{"formula": "M-yttrium niobate", "case": "+2.25% uniaxial strain along [001], other dimensions held", "xc": "r2SCAN+rVV10", "hole mass (harmonic mean over directions) [m_e]": 1.696}